With transition-state theory on rev-vdW-DF2//r2SCAN+rVV10, we obtain for the reaction O-H* + O-HfCl3* → (O)2HfCl2* + HCl (later ligand exchange; following O-H* + HfCl4 → O-HfCl3* + HCl; the grafted Hf is bonded to one O and one OH of the surface) on Si(100)-(2×1) with one OH and one H per dimer, all OH on the same side of the dimer row (surface supercell of 1.18 nm²) (remark: r2SCAN+rVV10 missed its lab check on barriers; the products lie above the transition state) a log10[k(100 °C)/s⁻¹] of 6.2, a log10[k(200 °C)/s⁻¹] of 7.5, a log10[k(300 °C)/s⁻¹] of 8.3 and a log10[k(400 °C)/s⁻¹] of 8.9.